First-principles data

Compound & Symmetry & System & Theory & Result \\
\hline
Zn5SSe4 & R3m & -1.2% biaxial strain in the (11-20) plane & DFT (PBEsol) & energy relative to the unstrained cell 2.466 meV/atom; mean in-plane stress, positive in tension -1.525 GPa \\
Ba$_2$SrAs$_2$ & P-3m1 & ε$_{biax}$ = -0.75% in the (0001) plane & r2SCAN meta-GGA & energy relative to the unstrained cell 0.707 meV/atom; mean in-plane stress, positive in tension -0.400 GPa \\
InAl3N4 & P3m1 & +1% uniaxial strain along [0001] & r2SCAN meta-GGA & energy relative to the unstrained cell 1.171 meV/atom; uniaxial stress, positive in tension 3.322 GPa \\
Si$_2$GeSn & Fmm2 & uniaxial [001] strain of +1.5%, laterally clamped & optB88-vdW & energy relative to the unstrained cell 1.847 meV/atom; uniaxial stress, positive in tension 1.524 GPa \\
TlGaSSe & C2/m & +3% uniaxial strain along [100] & SCAN+rVV10 & energy relative to the unstrained cell 3.393 meV/atom; uniaxial stress, positive in tension 1.388 GPa \\
Ca2Cu2PAs & P-6m2 & -1.6% uniaxial strain along [1-100] & MACE-MPA-0 (machine-learned potential) & energy relative to the unstrained cell 2.040 meV/atom; uniaxial stress, positive in tension -2.101 GPa \\
MgHg$_6$Se$_5$Te$_2$ & R3m & ε$_{biax}$ = -2.4% in the (0001) plane & HSE06 hybrid DFT & energy relative to the unstrained cell 9.160 meV/atom; mean in-plane stress, positive in tension -2.012 GPa \\
Mg2CdZnO4 & P-4m2 & +1% uniaxial strain along [001] & BLYP & energy relative to the unstrained cell 0.206 meV/atom; uniaxial stress, positive in tension 0.568 GPa \\
Cu$_2$ZnHfS$_4$ & I-42m & ε$_{biax}$ = +1.6% in the (001) plane & DFT (PBEsol) & energy relative to the unstrained cell 2.497 meV/atom; mean in-plane stress, positive in tension 1.304 GPa \\
TlHfS$_2$Cl & P2$_1$/m & uniaxially strained by -1.5% along [010] & PET-OMAD-S (machine-learned potential) & energy relative to the unstrained cell 1.394 meV/atom; uniaxial stress, positive in tension -1.181 GPa \\
coloradoite (HgTe) & - & uniaxially strained by -0.5% along [110] & TM & energy relative to the unstrained cell 0.062 meV/atom; uniaxial stress, positive in tension -0.129 GPa \\
K$_2$HOCl & P2$_1$/m & uniaxially strained by -1% along [001] & PBEsol+D3 & energy relative to the unstrained cell 0.220 meV/atom; uniaxial stress, positive in tension -0.339 GPa \\
CdCN$_2$ & I-42d & ε$_{biax}$ = +1.5% in the (100) plane & PET-OMAD-S+D3(BJ) (machine-learned potential) & energy relative to the unstrained cell 1.122 meV/atom; mean in-plane stress, positive in tension 0.802 GPa \\
Mg$_2$Pb$_3$S$_5$ & R-3m & uniaxially strained by -1% along [1-100] & r2SCAN meta-GGA & energy relative to the unstrained cell 0.507 meV/atom; uniaxial stress, positive in tension -0.712 GPa \\
LaScIn$_2$O$_6$ & R-3 & uniaxially strained by +1.6% along [11-20] & DFT (PBEsol) & energy relative to the unstrained cell 2.027 meV/atom; uniaxial stress, positive in tension 2.726 GPa \\
Cd$_2$STe & P-4m2 & uniaxially strained by +3.6% along [100] & DFT-LDA & energy relative to the unstrained cell 5.140 meV/atom; uniaxial stress, positive in tension 1.657 GPa \\